Calculated properties

ScPd (Pm-3m), r2SCAN structure | GGA-PBEsol | ρ₀λ product (constant mean free path approximation): 7.80 ×10⁻¹⁶ Ω m²